First-principles data

Task: estimate the r²SCAN+rVV10 result for orthorhombic BiIn2O3F3 (P21212).
Answer: D_calc 7.61 g/cm^3 and cohesive energy per atom 4.34 eV/atom